We ran DFT (PBEsol) on SrFeRhP2 (space group I-4m2) and found that its bulk modulus is 97 GPa.
When Al$_{3}$In$_{3}$PN$_{5}$ (space group P3m1) is calculated with MACE-MPA-0 (machine-learned potential), the bulk modulus is 128 GPa.
When SnAu$_{2}$BaTe$_{2}$Se$_{2}$ (space group C2) is calculated with DFT (PBEsol) (remark: doubtful: it relaxed to a cell whose proportions differ from the given one's by over 8%), the bulk modulus is 27 GPa.
We ran DFT (PBEsol) on ZrInZn$_{2}$ intermetallic (space group I$\bar{4}$m2) and found that its bulk modulus is 94 GPa.
We ran rVV10 on PbGe$_{2}$Br$_{6}$ (space group C2/m) and found that its bulk modulus is 20 GPa.
We ran BEEF-vdW on Al3PO7 (space group R3m) and found that its bulk modulus is 169 GPa.
We ran PET-OMat-S (machine-learned potential) on La$_{2}$Si$_{2}$Te (space group R$\bar{3}$m) and found that its bulk modulus is 62 GPa.
We ran DFT (PBEsol) on HfFe$_{4}$Au intermetallic (space group F$\bar{4}$3m) and found that its bulk modulus is 192 GPa.
When Ti$_{2}$AgIn intermetallic (space group P4/mmm) is calculated with DFT (PBEsol), the bulk modulus is 110 GPa.
We ran PET-OMat-S (machine-learned potential) on rubidium sodium gallium iodide (Rb$_{2}$NaGaI$_{4}$) (space group P2/m) and found that its bulk modulus is 12 GPa.
When Nb4Ru3Al (space group P4/mmm) is calculated with PET-OMAD-S (machine-learned potential), the bulk modulus is 191 GPa.
We ran DFT (PBEsol) on magnesium tantalum boride (MgTa$_{3}$B$_{8}$) (space group P6/mmm) and found that its bulk modulus is 248 GPa.